{"compound": "zinc-blende boron phosphide", "space_group": "F4̄3m, no. 216", "system": "Ag interstitial", "method": "r2SCAN with HSE06 band edges + a hydrogenic model with r2SCAN's band mass", "remark": "a lower state may be missing; less sure for a partly filled d or f shell", "transition level above valence band (+1/0) [eV]": 1.91, "transition level below conduction band (+1/0) [eV]": 0.06}
{"compound": "Si at the Ge site of monolayer GeS in its puckered, phosphorene-type phase (free-standing)", "method": "dielectric-dependent range-separated hybrid r2SCAN", "remark": "one charge is never the lowest in HSE06 (negative U); a charge is only barely stable; such values missed their lab check", "transition level above valence band (0/-1) [eV]": 3.01, "transition level below conduction band (0/-1) [eV]": 0.45, "transition level relative to the vacuum level (0/-1) [eV]": -3.13}
{"compound": "wurtzite beryllium oxide", "system": "Nb incorporated on the Be sublattice", "method": "r2SCAN with HSE06 band edges", "remark": "less sure for a partly filled d or f shell; an unsure finite-size correction; a charge may not be stable; the host's gap may be too narrow", "transition level above valence band (-2/-3) [eV]": 8.66, "transition level below conduction band (-2/-3) [eV]": 0.91}
{"compound": "3C-silicon carbide", "space_group": "F4̄3m, no. 216", "system": "H interstitial, overall spin moment 1 μB when the defect charge is 0, 0 μB when it is -1, metastable arrangement when it is 0", "method": "DD-r2SCAN", "remark": "one charge is never the lowest (negative U)", "transition level above valence band (0/-1) [eV]": 1.16, "transition level below conduction band (0/-1) [eV]": 1.44}
{"compound": "Ge4 S3 Se1", "space_group": "P1̄, no. 2", "system": "Ta incorporated on the Ge sublattice, alloy with ordered site occupancy, 2i crystallographic site with 3 adjacent sulfur atoms, 2.44 Å away on average", "method": "r2SCAN+rVV10 with HSE06 band edges", "remark": "spin-orbit coupling matters here, and is left out; less sure for a partly filled d or f shell", "transition level above valence band (+2/+1) [eV]": 0.39, "transition level below conduction band (+2/+1) [eV]": 1.23, "transition level above valence band (+1/0) [eV]": 0.70, "transition level below conduction band (+1/0) [eV]": 0.92, "transition level above valence band (0/-1) [eV]": 1.03, "transition level below conduction band (0/-1) [eV]": 0.58}
{"compound": "Mg1 Se2 Zn1", "space_group": "P4̄m2, no. 115", "system": "Rh incorporated on the Mg sublattice, atomically ordered alloy", "method": "DD-RSH-CAM", "remark": "less sure for a partly filled d or f shell", "transition level above valence band (+1/0) [eV]": 0.56, "transition level below conduction band (+1/0) [eV]": 3.19, "transition level above valence band (0/-1) [eV]": 2.73, "transition level below conduction band (0/-1) [eV]": 1.02}
{"compound": "trigonal lithium niobate", "system": "Sn incorporated on the Nb sublattice", "method": "r2SCAN with HSE06 band edges + a polaron self-interaction correction", "remark": "a charge may not be stable; the host's gap is unsure; the carriers probably lie mostly on the host's atoms; this method missed its lab check", "transition level above valence band (+1/0) [eV]": 1.13, "transition level below conduction band (+1/0) [eV]": 3.90}
{"compound": "hexagonal La2O3", "space_group": "P-3m1", "system": "Ge on La's site, net spin 1 μB at charge 0 and 0 μB at charge -1, in a metastable form at charge 0", "method": "HISS", "remark": "one charge is never the lowest (negative U); this method missed its lab check", "transition level above valence band (0/-1) [eV]": 2.97, "transition level below conduction band (0/-1) [eV]": 2.92}
{"compound": "tetragonal strontium titanate", "space_group": "I4/mcm, no. 140", "system": "Au incorporated on the Ti sublattice, spin state with total moment 0 μB for defect charge -1 and 1 μB for defect charge -2", "method": "HISS", "remark": "one charge is never the lowest (negative U); depends on the cell's size; may include a distortion of the host itself; this method missed its lab check", "transition level above valence band (-1/-2) [eV]": 2.95, "transition level below conduction band (-1/-2) [eV]": 1.11}
{"compound": "interstitially incorporated Ge in amorphous Ta₂O₅", "system": "mean over the most stable site of each cell", "method": "DD-PBE0 on r2SCAN geometries", "remark": "not checked against measurements; a learned potential made the glass; a charge between them is left out, as it didn't stay on the guest", "transition level above valence band (+4/+2) [eV]": 3.18}
{"compound": "α-calcium fluoride", "system": "complex formed by La incorporated on the Ca sublattice and O incorporated on the F sublattice, ground-state configuration in each charge state", "method": "hybrid DFT (HSE06)", "remark": "not checked against measurements", "transition level above valence band (+1/0) [eV]": 3.02, "pressure coefficient of the transition level's height above the valence band (+1/0) [meV/GPa]": -11, "pressure coefficient of the transition level's depth below the conduction band (+1/0) [meV/GPa]": 87}
{"compound": "ScAl7N8", "space_group": "Cm", "system": "K on Al's site, an ordered alloy, on the 2a site with 4 N neighbours at a mean 1.91 Å", "method": "DD-RSH-CAM", "transition level above valence band (+2/+1) [eV]": 1.01, "transition level below conduction band (+2/+1) [eV]": 4.99, "transition level above valence band (+1/0) [eV]": 1.71, "transition level below conduction band (+1/0) [eV]": 4.30}
{"compound": "beta-Ga2O3", "space_group": "C2/m", "system": "Fe on Ga's site next to interstitial Li, in its lowest form at each charge", "method": "DD-r2SCAN", "remark": "not checked against measurements", "transition level above valence band (+1/0) [eV]": 3.95, "pressure coefficient of the transition level's height above the valence band (+1/0) [meV/GPa]": 13, "pressure coefficient of the transition level's depth below the conduction band (+1/0) [meV/GPa]": 32}
{"compound": "paired Nb_W and C_Se substitutionals at adjacent sites in free-standing monolayer 2H-WSe₂", "method": "hybrid DFT (HSE06)", "remark": "such values missed their lab check", "transition level above valence band (+1/0) [eV]": -0.07, "transition level below conduction band (+1/0) [eV]": 2.15, "transition level relative to the vacuum level (+1/0) [eV]": -5.55, "transition level above valence band (0/-1) [eV]": 0.71, "transition level below conduction band (0/-1) [eV]": 1.37, "transition level relative to the vacuum level (0/-1) [eV]": -4.77}
{"compound": "substitutional Fe–Se vacancy complex, with Fe at the Mo site, in freestanding monolayer 2H-MoSe₂", "method": "rev-vdW-DF2", "remark": "its spin or shape changed in this method; such values missed their lab check", "transition level above valence band (+1/0) [eV]": 0.27, "transition level below conduction band (+1/0) [eV]": 1.23, "transition level relative to the vacuum level (+1/0) [eV]": -5.27, "transition level above valence band (0/-1) [eV]": 1.03, "transition level below conduction band (0/-1) [eV]": 0.46, "transition level relative to the vacuum level (0/-1) [eV]": -4.50}
{"compound": "monoclinic As2Se3", "space_group": "P21/c", "system": "interstitial Cr", "method": "r2SCAN+rVV10 with HSE06 band edges", "remark": "a lower state may be missing; less sure for a partly filled d or f shell", "transition level above valence band (+2/+1) [eV]": 1.12, "transition level below conduction band (+2/+1) [eV]": 0.87, "transition level above valence band (+1/-1) [eV]": 1.38, "transition level below conduction band (+1/-1) [eV]": 0.62}